Calculated properties

When hexagonal InN (+1.5% uniaxial deformation along [1-100], cell otherwise fixed) is calculated with PET-OMat-S (machine-learned potential), the lowest q = 0 optical phonon frequency ν_opt (minus sign if imaginary) is 88.45 cm⁻¹.
When N7Sc4Y3 (R-3m, No. 166) (43% unlike-species pairs, R-3m ordering) is calculated with MACE-MPA-0+D3(BJ) (machine-learned potential), the lowest q = 0 optical phonon frequency ν_opt (minus sign if imaginary) is 84.52 cm⁻¹.
When Co2Ga5Ru3 (R-3m, No. 166) is calculated with SevenNet-0 (machine-learned potential), the lowest q = 0 optical phonon frequency ν_opt (minus sign if imaginary) is 75.14 cm⁻¹.
When a sheet of NbSe2 (+0.75% biaxial strain in its plane) is calculated with r2SCAN meta-GGA, the lowest q = 0 optical phonon frequency ν_opt (minus sign if imaginary) is 127.4 cm⁻¹.
We ran DFT-LDA on orthorhombic CMo2 (at a pressure of 2.5 GPa) and found that its lowest q = 0 optical phonon frequency ν_opt (minus sign if imaginary) is 147.0 cm⁻¹.
When C3NTi4 (Pm-3m, No. 221) is calculated with PET-OMAD-S (machine-learned potential), the lowest q = 0 optical phonon frequency ν_opt (minus sign if imaginary) is 274.7 cm⁻¹.
We ran PET-OMAD-S (machine-learned potential) on a nanosheet of SeTeW (in the WTeS lattice) and found that its lowest q = 0 optical phonon frequency ν_opt (minus sign if imaginary) is 85.83 cm⁻¹.
When AsBrNaY (R3m, No. 160) is calculated with r2SCAN meta-GGA, the lowest q = 0 optical phonon frequency ν_opt (minus sign if imaginary) is 65.86 cm⁻¹ and the mean electronic dielectric constant ε_∞ is 5.617.